| compound | symmetry | functional | remark | result |
|---|---|---|---|---|
| CoAl8 intermetallic | I4/mmm | HISS | - | calculated band-gap energy 0.00 eV |
| Ti8P2Sb5As | Fmm2 | HSE06 | doubtful: it includes the strain energy of another functional's geometry | enthalpy of formation -0.72 eV/atom |
| TeAsI | C2/m | rev-vdW-DF2 | - | volume 31.9 Å3/atom |
| FeNi9Cu2 | P4/mmm | r2SCAN | - | total magnetic moment per atom 0.70 μ_B/atom |